Task: estimate the r2SCAN result for BaAcF<sub>5</sub> [C2/c, monoclinic].
Answer: m*<sub>DOS</sub> (electrons) 0.56 m0, conduction-band effective DOS at 300 K 1.1e+19 per cm³, energy offset of the second conduction band from the first 0.78 eV, effective mass of holes 3.1 m0, density of states effective mass of holes 4.0 m0 and effective DOS N<sub>v</sub> (T = 300 K) 2e+20 per cm³